formula	symmetry	system	method	remark	magnetic moment per atom [μB per atom]
trirutile CuTa$_{2}$O$_{6}$	-	[110] axis strained uniaxially by -4.5%	DFT (PBEsol)	doubtful: the cell isn't fully relaxed	0.11
Pt$_{3}$Fe$_{2}$Co	Pmm2	-	DFT (r2SCAN)	-	1.54
FeCoSe	P-3m1	-	DFT-LDA	-	0.97
TiFeRhGe	F-43m	on the lattice of MnFeRhGe	DFT (r2SCAN)	-	0.25
Pd$_{3}$Fe$_{7}$	C2/m	opposite spins on successive (010) layers	r2SCAN+rVV10	-	0.00
CrSO$_{6}$	P4/mmm	-	DFT (r2SCAN)	-	0.26
Mn$_{2}$Pt$_{3}$Au$_{3}$	Pmmm	-	HISS	-	1.21
CrRuIrGa	R3m	-2% uniaxial strain along [1-100]	HSEsol	-	0.00
Mn$_{3}$CoGa$_{4}$	P4/mmm	-	DFT (r2SCAN)	-	0.99
Co2Ag2Ni	I4mm	-	DFT (PBEsol)	-	0.77
Hf$_{2}$CoIn	P4/mmm	ferromagnetic configuration	r2SCAN-L	-	0.29
HfZrCo$_{2}$Pt$_{2}$Zn$_{2}$	P-4m2	-	DFT (r2SCAN)	-	0.26
Mn2NiMoO6	R3	at 8 GPa	AM05	-	0.77
Fe4Pd3	I4/mmm	-	DFT (PBEsol)	-	1.76
Au$_{2}$CoSn	Fm-3m	-	DFT (r2SCAN)	not the ground state; doubtful	0.52
C$_{6}$H$_{6}$Cl$_{6}$FeO$_{9}$Ru$_{2}$	P-1	0.5 GPa	DFT (r2SCAN)	-	0.13